| Formula | Space group | System | Theory | Remark | Result |
|---|---|---|---|---|---|
| wurtzite GaN | P63mc | O on N's site next to a vacancy of Ga, charge -1, spin 1/2, about C1 symmetry, nucleus: N with 4 Ga at 1.95 to 1.96 Å, 2.98 Å from the atom with the most spin | r2SCAN on HSE06 geometries | in a test radical the isotropic part was over 25% off the all-electron value | isotropic ¹⁴N hfcc 4.47 MHz; axial part b of the ¹⁴N hyperfine interaction (A∥ = a_iso + 2b) 2.32 MHz |
| beta-Si3N4 | - | nitrogen vacancy adjacent to an oxygen-on-nitrogen substitution (V_{N}–O_{N}), charge -1, spin 1/2, on the N site with 3 Si at a mean 1.73 Å and the N site with 3 Si at a mean 1.74 Å, about Cs symmetry, nucleus: N with 3 Si at 1.72 to 1.74 Å, 3.77 Å from the atom with the most spin, mean of 2 alike | DD-PBE0 on HSE06 geometries | - | isotropic ¹⁴N hfcc 2.13 MHz; axial part b of the ¹⁴N hyperfine interaction (A∥ = a_iso + 2b) 0.56 MHz; quadrupolar coupling constant CQ for nitrogen-14 -2.34 MHz; net unpaired spin inside the atomic Voronoi polyhedron 0.016 electrons |
| sinoite (Si2N2O) | - | silicon vacancy adjacent to a fluorine-on-oxygen substitution (V_{Si}–F_{O}), charge -2, spin 1/2, about C1 symmetry, nucleus: N with 2 Si at 1.68 Å, with the most spin | DD-PBE0 on HSE06 geometries | - | isotropic ¹⁴N hfcc 54.5 MHz; axial part b of the ¹⁴N hyperfine interaction (A∥ = a_iso + 2b) 37.7 MHz; quadrupolar coupling constant CQ for nitrogen-14 5.34 MHz; net unpaired spin inside the atomic Voronoi polyhedron 0.809 electrons |
| alpha-Al2O3 | - | oxygen vacancy adjacent to a nitrogen-on-oxygen substitution (V_{O}–N_{O}), charge +2, spin 1/2, about C1 symmetry, nucleus: N with 4 Al at 1.86 to 2.21 Å, part of the defect and with the most spin | HSE | - | isotropic ¹⁴N hfcc 22.1 MHz; axial part b of the ¹⁴N hyperfine interaction (A∥ = a_iso + 2b) 38.6 MHz; quadrupolar coupling constant CQ for nitrogen-14 5.56 MHz; quadrupolar asymmetry parameter ηQ 0.33; net unpaired spin inside the atomic Voronoi polyhedron 0.820 electrons; spin-up minus spin-down s occupation in the atom's PAW sphere 0.019 electrons |